Simulation summary

crystal	symmetry	method	remark	result
hafnium oxysulfide	P4/nmm, no. 129	DFT (r2SCAN)	-	net magnetization 0.00 μB/atom
SnKAs	P63mc, no. 186	DFT (PBE)	-	net magnetization 0.00 μB/atom
Ag2BaKO4	P4/mmm, no. 123	DFT (r2SCAN)	-	net magnetization 0.00 μB/atom
V5S4	I4/m, no. 87	DFT (r2SCAN)	the magnetic order is undecided	maximum magnetic moment on an individual atom 0.05 μ_B; saturation magnetisation μ_0M_s 0.02 T; magnitude of the spin polarization at the Fermi level 7 %